Simulation summary

| Compound | Symmetry | Functional | Formation energy per atom [eV atom⁻¹] | measured |
|---|---|---|---|---|
| cubic Mg2RhAg | Fm-3m, cubic | PBEsol | -0.3 | - |
| rhombohedral Sc8O7 | R-3m, rhombohedral | r²SCAN | -2.9 | - |
| tetragonal ZrNb2C3 | P4/nmm, tetragonal | r²SCAN | -0.7 | - |
| hexagonal MgHg2 | P6_222, hexagonal | r²SCAN | -0.1 | MgHg2 (I4/mmm): formation enthalpy -60.5 kJ/mol (298 K, Knudsen effusion mass spectrometry) |
| triclinic LiBe5NOF12 | P1, triclinic | r2SCAN+rVV10 | -3.0 | - |
| monoclinic BaTi6O13 | C2/m, monoclinic | r2SCANh | -3.4 | - |
| Li6PdH8 | Fm-3m | r²SCAN | -0.4 | - |
| rutile PtO2 | - | r²SCAN | -0.6 | PtO2 (phase not stated): formation enthalpy -134 kJ/mol (298 K) |
| Y2Sc4Si6O21 | C2/m | r²SCAN | -3.5 | - |
| monoclinic Ga4Hf3Ge2O16 | C2/m, monoclinic | r²SCAN | -2.6 | - |
| tetragonal Pd3PtAl4 | I4/mmm, tetragonal | r²SCAN | -0.9 | - |
| cubic Y4PtGa12 | Im-3m, cubic | r²SCAN | -0.7 | - |
| monoclinic ordered PbSn0.5Ge0.5Te2 | Cm, monoclinic | r2SCAN+rVV10 | -0.3 | - |
| trigonal TmYO2Cl2 | P3m1, trigonal | r2SCAN+D4 | -3.5 | - |
| CsCdInSb2 | P3m1 | r2SCAN+rVV10 | -0.4 | - |
| rhombohedral SbTe5 | R-3m, rhombohedral | rev-vdW-DF2 | 0.0 | - |
| monoclinic Cs4ZnSnBi2Te2 | C2, monoclinic | HSE06 | -0.6 | - |
| Hf4TiSn3O16 | Immm | r²SCAN | -3.0 | - |
| Li2Ge2S5 | Pmm2 | r2SCAN+D4 | -0.8 | - |
| trigonal Zr6CO2 | P-31m, trigonal | r²SCAN | -1.5 | - |
| monoclinic Cu2ZnGeTeS3 | Cm, monoclinic | HSE06 | -0.5 | - |
| orthorhombic Rb6Cr7Te10 | Amm2, orthorhombic | r²SCAN | -0.7 | - |
| rhombohedral BiTeF | R-3m, rhombohedral | r²SCAN | -1.2 | - |
| monoclinic TaOBr2 | C2/m, monoclinic | vdW-DF-cx | -1.6 | - |